- LiNa$_2$I$_2$Br (space group Cmc2$_1$, No. 36): r²SCAN+rVV10 shifted to the HSE06 gap long-wavelength index of refraction 1.80, high-frequency relative permittivity 3.25, n at 589 nm 1.85, long-wavelength birefringence 0.010, refractive-index anisotropy at 589 nm 0.011, Abbe number 28